According to DFT-r2SCAN, MgGa2Te4 (I-4) (remark: without LO-TO splitting) has a maximum zone-center phonon frequency (no LO-TO splitting) of 253 cm^-1. According to PET-OMAD-S (machine-learned potential), Sn5Ge2Si3 (R3m) has a volume per atom of 27.5 Å3/atom. At the LAK level, Ti3Zn2Ge (P4/mmm, tetragonal) (remark: doubtful) shows a formation energy of -0.25 eV atom⁻¹. According to DFT-PBEsol, SrCdH2O2F2 (Pm, monoclinic) has a conduction-band effective mass of 0.46 m_e. At the r2SCAN+rVV10 level, Pt3In (P63/mmc) shows a N(E) within ~0.2 eV of E_F of 0.795 states/eV per atom. According to TM, Ag3InSb2 (I4/mmm, tetragonal) has a formation energy of 0.17 eV atom⁻¹. At the DFT-PBEsol level, Ir3Si (I4/mcm, tetragonal) shows a N(E) within ~0.2 eV of E_F of 0.553 states/eV per atom. At the DFT-r2SCAN level, BeCd3SeTe3 (P3m1) shows an orientationally averaged effective hole mass (harmonic average) of 0.312 m_e. At the DFT-HSE06 level, CdGa2SiO6 (R3, rhombohedral) shows a volume per atom of 9.9 Å3/atom. According to DFT-HSE06, Ti2NbBi (P4/mmm, tetragonal) has a C13 of 78.11 GPa, a C33 of 257.6 GPa, a C44 of 64.34 GPa, a Voigt-Reuss-Hill Poisson ratio ν_VRH of 0.281, an aggregate compressional wave velocity V_P of 5.036 km/s and a polycrystalline shear wave velocity of 2.781 km/s. According to DFT-PBEsol, RbIBr (C2/m, monoclinic) has a static ε_r of 8.6. According to DFT-r2SCAN, Y3MoRu4 (P4/mmm) has a N(E) within ~0.2 eV of E_F of 0.557 states/eV per atom. At the DFT-PBEsol level, YInSe2 (R-3m, rhombohedral) shows a formation energy of -1.29 eV atom⁻¹. At the DFT-r2SCAN level, CsCdCl2Br (P4/mmm) shows a relative permittivity ε_r (electronic contribution, averaged over directions) of 3.349, a direction-averaged n(0) of 1.830 and a n_e − n_o of 0.049. At the SOGGA level, LaSi3 (Pmmn) shows a formation energy of -0.45 eV atom⁻¹. At the PET-OMat-S (machine-learned potential) level, ZrIn2Ga (I4/mmm) (remark: without LO-TO splitting) shows a maximum zone-center phonon frequency (no LO-TO splitting) of 183 cm^-1.